Computed values

Cu2InO4 (space group I4_1/a) by r2SCAN → ratio of bulk modulus to shear modulus 2.54, longitudinal acoustic velocity 6.16 km s⁻¹, transverse wave speed c_T 3.13 km s⁻¹, average acoustic velocity 3.51 km s⁻¹, θ_D 480 K, minimum lattice thermal conductivity 1.5 W/(m K)
YPt2GaAl (space group I-4m2) by r2SCAN (remark: metallic, and in good metals electrons carry most of the heat) → ratio of bulk modulus to shear modulus 7.53, longitudinal acoustic velocity 3.93 km s⁻¹, transverse wave speed c_T 1.32 km s⁻¹, average acoustic velocity 1.50 km s⁻¹, θ_D 169 K, minimum lattice thermal conductivity 0.52 W/(m K)
Ca5Al6O14 (space group Cmc21) by r2SCAN → ratio of bulk modulus to shear modulus 2.26, longitudinal acoustic velocity 7.64 km s⁻¹, transverse wave speed c_T 4.03 km s⁻¹, average acoustic velocity 4.50 km s⁻¹, θ_D 574 K, minimum lattice thermal conductivity 1.6 W/(m K)
BaSr2SnO (space group P4/mmm) by r2SCAN+rVV10 (remark: metallic, and in good metals electrons carry most of the heat) → ratio of bulk modulus to shear modulus 1.33, longitudinal acoustic velocity 4.28 km s⁻¹, transverse wave speed c_T 2.62 km s⁻¹, average acoustic velocity 2.89 km s⁻¹, θ_D 281 K, minimum lattice thermal conductivity 0.56 W/(m K)
Pt3Ge2 (space group Cmcm) by r2SCAN (remark: metallic, and in good metals electrons carry most of the heat) → ratio of bulk modulus to shear modulus 3.52, longitudinal acoustic velocity 4.16 km s⁻¹, transverse wave speed c_T 1.89 km s⁻¹, average acoustic velocity 2.13 km s⁻¹, θ_D 250 K, minimum lattice thermal conductivity 0.69 W/(m K)
AgIn(SO4)2 (space group C2/m) by r2SCAN → ratio of bulk modulus to shear modulus 1.97, longitudinal acoustic velocity 4.12 km s⁻¹, transverse wave speed c_T 2.27 km s⁻¹, average acoustic velocity 2.53 km s⁻¹, θ_D 315 K, minimum lattice thermal conductivity 0.85 W/(m K)
SrNiGeSi2 (space group I4mm) by r2SCAN (remark: metallic, and in good metals electrons carry most of the heat) → ratio of bulk modulus to shear modulus 1.59, longitudinal acoustic velocity 5.67 km s⁻¹, transverse wave speed c_T 3.32 km s⁻¹, average acoustic velocity 3.68 km s⁻¹, θ_D 420 K, minimum lattice thermal conductivity 1.0 W/(m K)
BaIr2GeB (space group I4mm) by r2SCAN (remark: metallic, and in good metals electrons carry most of the heat) → ratio of bulk modulus to shear modulus 1.61, longitudinal acoustic velocity 4.06 km s⁻¹, transverse wave speed c_T 2.37 km s⁻¹, average acoustic velocity 2.62 km s⁻¹, θ_D 290 K, minimum lattice thermal conductivity 0.67 W/(m K)
FeCoPt6 (space group P4/mmm) by r2SCAN (remark: metallic, and in good metals electrons carry most of the heat) → ratio of bulk modulus to shear modulus 2.65, longitudinal acoustic velocity 4.50 km s⁻¹, transverse wave speed c_T 2.25 km s⁻¹, average acoustic velocity 2.53 km s⁻¹, θ_D 308 K, minimum lattice thermal conductivity 0.84 W/(m K)
PdIrF6 (space group P-31c) by r2SCAN → ratio of bulk modulus to shear modulus 2.28, longitudinal acoustic velocity 3.51 km s⁻¹, transverse wave speed c_T 1.84 km s⁻¹, average acoustic velocity 2.06 km s⁻¹, θ_D 262 K, minimum lattice thermal conductivity 0.73 W/(m K)
ScZrCu (space group Fmmm) by r2SCAN (remark: metallic, and in good metals electrons carry most of the heat) → ratio of bulk modulus to shear modulus 2.37, longitudinal acoustic velocity 5.02 km s⁻¹, transverse wave speed c_T 2.61 km s⁻¹, average acoustic velocity 2.92 km s⁻¹, θ_D 325 K, minimum lattice thermal conductivity 0.80 W/(m K)
huntite-type ErAl3(BO3)4 by r2SCAN → ratio of bulk modulus to shear modulus 2.22, longitudinal acoustic velocity 8.60 km s⁻¹, transverse wave speed c_T 4.56 km s⁻¹, average acoustic velocity 5.10 km s⁻¹, θ_D 732 K, minimum lattice thermal conductivity 2.3 W/(m K)
CaFeP2O7 (space group P-1) by r2SCAN+U → ratio of bulk modulus to shear modulus 2.20, longitudinal acoustic velocity 6.15 km s⁻¹, transverse wave speed c_T 3.27 km s⁻¹, average acoustic velocity 3.66 km s⁻¹, θ_D 472 K, minimum lattice thermal conductivity 1.3 W/(m K)
La4AsS3 (space group Pm-3m) by r2SCAN+rVV10 (remark: metallic, and in good metals electrons carry most of the heat) → ratio of bulk modulus to shear modulus 1.82, longitudinal acoustic velocity 5.01 km s⁻¹, transverse wave speed c_T 2.82 km s⁻¹, average acoustic velocity 3.14 km s⁻¹, θ_D 314 K, minimum lattice thermal conductivity 0.67 W/(m K)
Zn2Fe3VO8 (space group C2/m) by r2SCAN+U → ratio of bulk modulus to shear modulus 2.55, longitudinal acoustic velocity 7.30 km s⁻¹, transverse wave speed c_T 3.70 km s⁻¹, average acoustic velocity 4.15 km s⁻¹, θ_D 560 K, minimum lattice thermal conductivity 1.7 W/(m K)
Cr4Ni15Ga (space group P4/mmm) by r2SCAN (remark: metallic, and in good metals electrons carry most of the heat) → ratio of bulk modulus to shear modulus 2.07, longitudinal acoustic velocity 6.06 km s⁻¹, transverse wave speed c_T 3.29 km s⁻¹, average acoustic velocity 3.67 km s⁻¹, θ_D 491 K, minimum lattice thermal conductivity 1.4 W/(m K)